Simulation summary

Compound	Symmetry	Case	Functional	Theoretical VBM–CBM gap [eV]
ZnAlSbSe	R3m	using the CdAlSbSe cell parameters	DFT-HSE06	0.79